1. Zr$_{4}$RhCu (space group Cmmm), lattice parameters set to Ti$_{4}$RhCu values: r2SCAN meta-GGA mean NN distance 2.640 angstrom, average of the 14 shortest interatomic distances from the Zr site 2.900 angstrom
2. VTaC$_{2}$ (space group R$\bar{3}$m), lattice parameters set to HfTaC$_{2}$ values: r2SCAN meta-GGA mean NN distance 2.266 angstrom, average of the 6 shortest interatomic distances from the V site 2.260 angstrom
3. In$_{2}$SeS (space group R3m), lattice parameters set to Y$_{2}$SeS values: GGA-PBEsol mean NN distance 2.727 angstrom, average of the 6 shortest interatomic distances from the In site 2.804 angstrom
4. GaBNP (space group P3m1), -4.5% biaxial strain in the (10-10) plane, other dimensions held: r2SCAN meta-GGA mean NN distance 1.730 angstrom, shortest P nearest-neighbour distance 1.920 angstrom, distance from phosphorus to the furthest atom in its first coordination sphere 1.947 angstrom
5. CaLaCoCu (space group Amm2), lattice parameters set to CaLaIrCu values: r2SCAN meta-GGA mean NN distance 2.741 angstrom, average of the 2 shortest interatomic distances from the Co site 2.466 angstrom
6. ScInAlN$_{3}$ (space group P3m1), +2% (0001) biaxial strain, out-of-plane dimension fixed: r2SCAN meta-GGA mean NN distance 2.208 angstrom, shortest In nearest-neighbour distance 2.302 angstrom, distance from indium to the furthest atom in its first coordination sphere 2.341 angstrom
7. BaCo2F6 (space group P-31m), +2.4% uniaxial strain along [11-20], other dimensions held: HSE06 hybrid DFT mean NN distance 2.124 angstrom, shortest Co nearest-neighbour distance 2.061 angstrom, distance from cobalt to the furthest atom in its first coordination sphere 2.075 angstrom
8. TiMoGe$_{4}$ (space group C2/m), lattice parameters set to VMoGe$_{4}$ values: r2SCAN meta-GGA mean NN distance 2.673 angstrom, average of the 10 shortest interatomic distances from the Ti site 2.706 angstrom